aluminum nitride (AlN), (Zn<sub>Al</sub> + Li<sub>Al</sub>) complex, charge 0, spin 3/2, about Cs symmetry, nucleus: N with 2 Al at 1.86 Å, 1 Li at 1.96 Å and 1 Zn at 2.04 Å, 3.46 Å from the atom with the most spin by PBEsol on HSE06 geometries → isotropic ¹⁴N hyperfine coupling a 4.40 MHz, axial ¹⁴N hyperfine coupling b (A∥ = a + 2b) 7.08 MHz, quadrupole coupling eQVzz/h of ¹⁴N 3.52 MHz, net spin on the atom (in its Voronoi cell) 0.597 electrons